Task: estimate the vdW-DF result for ScAsO$_4$ [P2/c] (remark: doubtful: it includes the strain energy of another functional's geometry).
Answer: heat of formation -2.09 eV/atom

Task: estimate the GLLB-SC result for NaGaAs [C2/m] ((001) plane strained biaxially by -3%, remaining dimensions unchanged).
Answer: computed E$_{gap}$ 1.05 eV